Simulation summary

Within PBE0@PBE, yttrium oxide (Y2O3) [R-3c] is found to have a calculated band gap Eg of 6.92 eV. Experimentally, Y2O3 (Ia-3) has a band gap of 5.6 eV (approximate value).